rev-vdW-DF2 gives triclinic Cu₂TlAlSe₃S (space group P1, triclinic) (remark: doubtful: it includes the strain energy of another functional's geometry) an alloy formation enthalpy from the I4̄ parent compounds Cu₂TlAlSe₄ and Cu₂TlAlS₄ of 1.671 meV per atom.